Computed values

Task: estimate the r2SCAN+rVV10 result for oxygen adatom on a single layer of MoSi2N4 in vacuum, with no substrate (remark: not checked against measurements).
Answer: binding energy of the free neutral atom to the sheet (positive if bound) 2.01 eV